1. intermetallic Ba2Ag2Al (C2/c): r2SCAN real permittivity ε′ at 633 nm -8.2, imaginary relative permittivity (2nk) at 633 nm 16